ferroelectric orthorhombic HfO$_2$, Hf-site Ti (TiHf), charge +2, spin 1, about C1 symmetry, nucleus: Hf with 7 O at 2.10 to 2.22 Å, 3.26 Å from the atom with the most spin by r2SCAN on HSE06 geometries (remark: a lower, rearranged state exists; the electron may be partly the host's own) → Voronoi spin population of the atom -0.009 electrons
sublimation Ho(O2CtBu)3(s) → Ho(O2CtBu)3(g), chain structure, space group P63/m, an ordered model of a disordered crystal by PBE0-D4//rev-vdW-DF2 (remark: the same calculation in rev-vdW-DF2 missed its lab check on differences between like compounds; the volume may be wrong, to judge by measurements) → electronic sublimation energy (no vibrational corrections) 247.6 kJ/mol, solid-to-gas enthalpy change at 298 K 241.3 kJ/mol, D4 term of the sublimation energy excluding zero-point and thermal effects 142.5 kJ/mol
gas-phase proton-transfer reaction WO(CH$_3$O)$_2$F$_2$ + CH$_3$OH → WO(CH$_3$O)$_3$F + HF by CCSD(T)//ωB97X-D3(BJ) (remark: the same calculation in ωB97M-V missed its lab check on transition metals' reaction enthalpies) → ΔH of reaction at 298 K 10.8 kJ/mol
a-InGaZnO (In:Ga:Zn = 2:1:2), O atom (neighbours In at 2.07 Å (which has 5 O), In at 2.08 Å (5 O), In at 2.09 Å (5 O)), defect-free, melt-quenched sample 5, broadened by 1 eV, energy scale aligned to the experimental peak of ZnO by r2SCAN with half a core hole (remark: not checked against measurements; a learned potential made the glass) → O K-edge XANES peak height (absolute cross section, peak 1 of 3) 1.02 Mb, peak absorption cross section at the oxygen K edge (2nd peak out of 3) 0.85 Mb, O K-edge XANES intensity at the top of peak 3 of 3 (as a cross section) 0.58 Mb
transition state 2 of the aqueous-phase Si(OSiH$_3$)(OH)$_2$-OSiH$_3$ + H$_3$PO$_4$ reaction (Si–O scission, cluster model of SiO$_2$), 2 further explicit waters, etchant at 1 mol/L, associative path; at this point: H transfer by B3LYP-D4/C-PCM → Si–O distance to the leaving group 1.826 angstrom, imag. freq. (abs. value) 537 cm^-1
single Mn adatom at an A step (with a square microfacet) of Rh(111) by transition-state theory on r2SCAN+rVV10 with PBEsol's prefactor (remark: this method missed its lab check on barriers; the slab's magnetism may be an artefact) → k$_{hop}$,down per path (T = 25 °C) 30000 s⁻¹, k$_{hop}$,down per path (T = 100 °C) 1.1e+06 s⁻¹, k$_{hop}$,down per path (T = 250 °C) 6.7e+07 s⁻¹, k$_{hop}$,down per path (T = 400 °C) 6.6e+08 s⁻¹
Si$_{0.5}$Ge$_{0.5}$(100)-(2×1):Cl surface with one Cl bonded to each dimer atom, one impact of a neutral 5 eV H atom, normal-incidence trajectory, lateral offset 0.53 Å from Cl (2.0 Å above top) and 1.22 Å from Ge (at top), T = 0 K by r2SCAN molecular dynamics (remark: not checked against measurements; one trajectory, not a mean) → kinetic energy of the scattered H 4.84 eV, E$_f$/E$_i$ of the scattered H 96.9 %, θ$_{out}$ of reflected H w.r.t. the surface normal 72 deg, θ$_{scat}$ of reflected H (measured from the incident direction) 108 deg
a-InGaZnO (In:Ga:Zn = 1:4:1), mean spectrum of 8 random O atoms, defect-free, melt-quenched sample 3, broadened by 1 eV, energy scale aligned to the experimental peak of ZnO by r2SCAN with half a core hole (remark: such values missed their lab check; a learned potential made the glass) → X-ray absorption onset E$_{onset}$ at the O K edge (0.25 Mb criterion) 532.31 eV, normalized first moment of the O K-edge XAS spectrum over 528–548 eV 539.19 eV, O K-edge NEXAFS peak position (1st of 2) 535.9 eV, E$_{peak}$ (O K-edge XAS, 2nd of 2 peaks) 538.8 eV
Ga-on-Al substitutional defect near the amorphous Al$_2$O$_3$/amorphous In$_3$GaZn$_2$O$_8$ heterointerface, 1.7 Å into the amorphous Al2O3 from interface 1, at a site bonded to 4 O, Fermi level at the VBM of amorphous In3GaZn2O8, against α-Ga and fcc Al by HSE06 hybrid DFT (remark: one site in one model; a hybrid's energy for a metal is a doubtful reference; not checked against measurements) → formation energy for a defect charge of 0 2.92 eV
clean (10-10)-oriented AlN surface, surface N atom (bonded to 3 Al, and to C of the adsorbate; 0.1 Å above the adsorbate-free surface's top heavy atom) beside intact adsorbed Mo(CO)6, at a coverage of 1.08/nm² by r2SCAN+rVV10 (remark: a bond of the surface opens) → distance from N to its nearest bonded Al neighbour 1.95 angstrom, length of the longest nitrogen–aluminum bond 1.96 angstrom, N(surface)-C(adsorbate) bond distance 1.44 angstrom
F-modified Si(100) (13.5 F nm⁻² added to the bare p(2×2) buckled-dimer reconstruction), one impact of a neutral 5 eV F atom, normal incidence, aimed 0.1 Å from the highest Si atom, on a line passing 1.30 Å from F 0.8 Å above the top and 1.50 Å from F 0.6 Å above the top, slab at 0 K, depth measured below the host's highest atom, negative above it by r2SCAN molecular dynamics (remark: one trajectory, not a mean) → projectile depth at 1.2 fs -3.34 angstrom, projectile depth at 9.8 fs -2.71 angstrom, projectile depth at 18.3 fs -2.08 angstrom, projectile depth at 28.9 fs -1.49 angstrom, projectile depth at 30.4 fs -1.47 angstrom, projectile depth at 41.3 fs -1.74 angstrom
gaseous SnMe3(acac), name: (acetylacetonato)trimethyltin by G0W0@ωB97X-D3(BJ)//ωB97X-D3(BJ) (remark: not checked against measurements) → E$_B$ of occupied level 20 (numbered from the HOMO, degenerate levels grouped) 21.6 eV, E$_B$ of occupied level 21 (numbered from the HOMO, degenerate levels grouped) 22.2 eV, E$_B$ of occupied level 22 (numbered from the HOMO, degenerate levels grouped) 22.6 eV, E$_B$ of occupied level 23 (numbered from the HOMO, degenerate levels grouped) 23.9 eV, E$_B$ of occupied level 24 (numbered from the HOMO, degenerate levels grouped) 24.6 eV, E$_B$ of occupied level 25 (numbered from the HOMO, degenerate levels grouped) 31.3 eV
alpha-Al2O3 (R-3c), C on O's site next to interstitial H, net spin 1 μB at charge -2 and 0 μB at charge -3 by HISS (remark: one charge is never the lowest (negative U); the pair isn't bound at some charges; such values missed their lab check) → Franck–Condon shift d$_{FC}$ in charge state -2, from the geometry of charge state -3 2.35 eV, HR factor, q = -2, starting at the q = -3 geometry 41, effective phonon energy at charge -2, -2/-3 configuration coordinate 52 meV, Franck–Condon shift d$_{FC}$ in charge state -3, from the geometry of charge state -2 2.64 eV, HR factor, q = -3, starting at the q = -2 geometry 47, effective phonon energy at charge -3, -2/-3 configuration coordinate 51 meV
a-InGaZnO (In:Ga:Zn = 2:1:1), Ga atom (bonded to 5 O; 2.96 Å from the defect) at interstitial H (charge -1; as H on metal; nearest metals Ga at 1.6 Å, In at 2.6 Å, Ga at 2.7 Å, Zn at 2.7 Å and Ga at 2.8 Å) by LAK on r2SCAN geometries (remark: such values missed their lab check; a learned potential made the glass; usually not the lowest form at this charge; the sign means little, as η is near 1) → ⁷¹Ga quadrupole coupling constant (C_Q) -9.2 MHz
a Si dangling bond (backed by three Si) with added Br near the interface of SiO2 on Si0.75Ge0.25(001) strained to Si, 0.8 Å into the Si0.75Ge0.25 from interface 2 by HSE06 hybrid DFT (remark: one site in one model; the site was built around H, so may be tight; a lower structure may be missing; not checked against measurements) → binding energy E$_b$ referenced to an isolated Br atom, positive for a bound state, with the defect charge unchanged at 0 2.39 eV, binding energy relative to an isolated Br atom (positive if bound) with the Fermi level at the valence band maximum of Si$_{0.75}$Ge$_{0.25}$ 2.39 eV, binding energy relative to an isolated Br atom with the Fermi level at midgap of Si$_{0.75}$Ge$_{0.25}$ (positive = bound) 2.39 eV, binding energy relative to an isolated Br atom with the Fermi level at the conduction band minimum of Si$_{0.75}$Ge$_{0.25}$ (positive = bound) 2.15 eV
second transition state (TS2) for breaking the Si-N bond of the Si3N4 model cluster Si(NH$_2$)$_3$-NH$_2$ with HF in water, 4 further explicit waters, etchant at 1 mol/L, associative path; at this point: Si-N breaks by B3LYP-D4/C-PCM → Si–N distance to the leaving group 2.707 angstrom, imag. freq. (abs. value) 69 cm^-1
post-reaction complex for the gas-phase ligand metathesis TaI$_5$ + GeH$_4$ → TaHI$_4$ + GeH$_3$I, S = 0 by r2SCAN-D4//ωB97X-D3(BJ) (remark: not checked against measurements) → enthalpy relative to the separated reactants at 298 K 14.8 kJ/mol
a-InGaZnO (In:Ga:Zn = 1:3:2), O atom (bonded to 2 Ga and 1 Zn; 3.73 Å from the defect) at an O vacancy with one H 3.9 Å away (charge -1; as H on metal; the missing O was bonded to 1 Ga and 3 Zn; the metals nearest to the vacant site are Ga at 1.6 Å, Zn at 1.6 Å, Ga at 2.0 Å, Ga at 3.2 Å and Ga at 3.3 Å) by r2SCAN meta-GGA (remark: such values missed their lab check; a learned potential made the glass; it may ionize in a larger cell; metals trap two of the electrons, and in HSE06 such forms are almost never as stable as charge +1) → ¹⁷O quadrupolar coupling constant C_Q 5.14 MHz, η (EFG) 0.33
pre-reaction complex of the gas-phase insertion Ta(CH$_3$)$_3$Cl$_2$ + SiCl$_2$ → Ta(SiCl$_2$CH$_3$)(CH$_3$)$_2$Cl$_2$, S = 0 by r2SCAN-D4//ωB97X-D3(BJ) (remark: not checked against measurements) → enthalpy relative to the separated reactants at 298 K -13.5 kJ/mol
HF-induced scission of the Si–O linkage of Si(OH)$_3$-OH in the aqueous phase, plus 4 explicit H2O, etchant conc. 1 M, proceeding associatively by PBE0-D3(BJ)/SMD//B3LYP-D4 (remark: this method missed its lab check; in ωB97M-V/SMD it lies below a neighboring minimum, so is no barrier from that side) → Gibbs free energy of the second transition state (H transfer) relative to the separated reactants at 25 °C 25.7 kJ/mol
quartz (O$_2$Si) (P3$_2$21, trigonal), Sn–Na complex ($\mathrm{Sn_{Si}}$–$\mathrm{Na_{i}}$), ground-state structure at each charge state q by HSE06 hybrid DFT (remark: depends on the cell's size; not checked against measurements) → pressure coefficient of the (+1/0) transition level relative to the valence band maximum 110 meV/GPa, ∂(E$_{CBM}$ − ε(+1/0))/∂P -5 meV/GPa
CH$_2$CHCH* + O* → CH$_2$CHC* + OH* step on the (111) surface of Pt by rev-vdW-DF2 (remark: not checked against measurements) → reaction energy E$_{rxn}$, non-interacting separate adsorbates -0.08 eV
zinc-blende InP (F-43m), P on In's site next to P on In's site, charge +2, Cs symmetry, local vibrational mode: the 6th highest of 12 found about its light atoms, mostly of atoms other than the defect's P and P, in a phonon gap by r2SCAN meta-GGA (remark: its lab check passed, but had no case like this; the defect has a further local mode, which wasn't calculated; further local modes may be missing; may depend on the cell's size and k-points) → ν$_{harm}$ 269 cm^-1
the gas-phase dissociative ionization e⁻ + Te(tBu)Cl → Te(tBu) + Cl⁺ + 2 e⁻ by PBE0-D3(BJ)//ωB97X-D3(BJ) (remark: not checked against measurements) → thermochemical onset at 0 K 15.73 eV
thermal ALD of NiSi on Ni/Si-terminated NiSi(010) (axes b < a < c) from Ni(dmap)2, then SiH4, then H2, doses: 10 Pa for 2 s then 100 Pa for 10 s then 100 Pa for 10 s, with 5 s purges, dmap: 1-dimethylamino-2-propoxide by a mean-field microkinetic model on optB88-vdW//rev-vdW-DF2 (worse than guessing on published processes) (remark: this model missed its lab check; growth from the precursor alone may be false; the precursor already loosens a ligand as it lands; the model has no sink for the precursor's carbon, so any that stays limits growth; saturation is unsure, as dense layers rebuild the surface; unlimited, CVD-like growth from an endless supply of gas, off the film's composition, with solid C favoured) → net number of Ni atoms deposited per unit area per cycle at 400 °C 290 atoms/nm², net number of Si atoms deposited per unit area per cycle at 400 °C 580 atoms/nm²
zinc-blende GaAs (F-43m), Ta on Ga's site, in its lowest form at each charge by r2SCAN meta-GGA → relaxation volume at charge +2, Fermi level at the top of the valence band 12.4 Å³, relaxation volume in charge state +2 with the Fermi level at the conduction band minimum 47.9 Å³, sensitivity of the defect formation energy to biaxial tensile strain in the (001) plane, charge state +2, electron chemical potential at the VBM -64 meV/%, strain sensitivity of the charged-state formation energy at the VBM, q = +2, uniaxial tensile stress along [110], signed per unit tensile strain -32 meV/%
MgSiO$_3$ (amorphous), reaction Mg-O + NH3 → Mg-NH2 + H-O of one molecule with one Mg-O bond, one representative site: d(Mg–O) = 2.19 Å, attacked Mg neighbors 6 O, leaving O neighbors 1 Si + 3 Mg, ∠Mg–O–X = 90°, 90°, 99° from this bond by PBE0-D3(BJ) on r2SCAN+rVV10 geometries (remark: not checked against measurements; a learned potential made the glass; other bonds change too; the search is unsure in glasses with a metal) → energy of the unreacted molecule adjacent to the bond vs. the isolated molecule and guest-free glass -1.05 eV
bulk InSb (F-43m) in which 1.56% of the antimony sites are occupied by germanium (impurity density 2.3×10²⁰ cm⁻³), periodically repeated neutral impurity, at the pure host's r2SCAN+rVV10 lattice constants, SOC not included by LAK on r2SCAN geometries (remark: not checked against measurements) → Fermi energy below the valence band edge for jellium doping of the pure host to the same hole density 0.126 eV
CoF2(110), reaction Co(acac)* + F* + Sn(acac)2(g) → Co(acac)2* + SnF(acac)(g) at a top Co atom (originally bonded to 5 F), 1.25 nm² cell by rev-vdW-DF2//r2SCAN+rVV10 (remark: not checked against measurements; crowded by its periodic images; its electronic state is in doubt) → ligand uptake energy (negative = exothermic) 0.29 eV
Al(CH$_3$CH(CH$_2$)CH$_3$)3 adsorbed on Al/Ru-terminated RuAl(110) by rev-vdW-DF2 → nearest-neighbour Al_ads–Ru_surf distance 2.56 angstrom, shortest Al_ads–Al_surf distance 2.68 angstrom, nearest-neighbour C_ads–Ru_surf distance 2.29 angstrom, nearest-neighbour H_ads–Ru_surf distance 1.97 angstrom, length of the longest Al-C bond within the adsorbed species 2.27 angstrom, length of the Al–H bond in the adsorbed state 1.98 angstrom
a-InGaZnO (In:Ga:Zn = 1:1:4), O atom (neighbours Ga at 1.85 Å (which has 4 O), Zn at 1.91 Å (4 O), In at 2.11 Å (5 O)), defect-free, melt-quenched sample 5, broadened by 1 eV, energy scale aligned to the experimental peak of ZnO by LAK with a full core hole on r2SCAN geometries (remark: not checked against measurements; a learned potential made the glass) → O K-edge XANES peak height (absolute cross section, peak 1 of 4) 0.88 Mb, peak absorption cross section at the oxygen K edge (2nd peak out of 4) 0.76 Mb, O K-edge XANES intensity at the top of peak 3 of 4 (as a cross section) 0.60 Mb, peak absorption cross section σ$_{peak}$ at the oxygen K edge (4th peak out of 4) 0.40 Mb
GeSe$_2$ (amorphous), reaction Ge-Se + H2S → Ge-SH + H-Se of one molecule with one Ge-Se bond, scission of one 2.38 Å bond chosen for its low-energy product, with 4 Se around the attacked germanium and 2 Ge subtending 81° at the leaving selenium by rev-vdW-DF2 on r2SCAN+rVV10 geometries (remark: not checked against measurements; a learned potential made the glass) → energy of the unreacted molecule adjacent to the bond vs. the isolated molecule and guest-free glass -0.42 eV